| formula | symmetry | method | bare plasma frequency ω<sub>pl</sub> [eV] | v<sub>F</sub>,rms [×10⁵ m/s] | ρλ [×10⁻¹⁶ Ω m²] | smallest intraband plasma frequency [eV] | maximum plasma energy ħω_p [eV] | resistivity scaling figure of merit ρλ for the best axis [×10⁻¹⁶ Ω m²] |
|---|---|---|---|---|---|---|---|---|
| BaMg2Al | Cmcm | r2SCAN | 3.17 | 4.51 | 23.5 | 2.86 | 3.64 | 19.1 |
| BaCu<sub>2</sub>Ga | P6<sub>3</sub>/mmc | r2SCAN | 5.02 | 6.69 | 14.7 | 2.05 | 5.98 | 10.8 |
| K3Na2AlF9 | P-3m1 | r2SCAN | 0.70 | 1.00 | 123 | 0.02 | 0.85 | 82.0 |
| Ca<sub>2</sub>MgZn<sub>4</sub>In<sub>3</sub> | P-4m2 | r2SCAN | 5.37 | 7.91 | 14.0 | 4.86 | 5.61 | 12.5 |